Calculated properties

At the PBE+D3(BJ) level, Mo2S3Se (Cm) shows a formation energy from the elements of -0.93 eV/atom.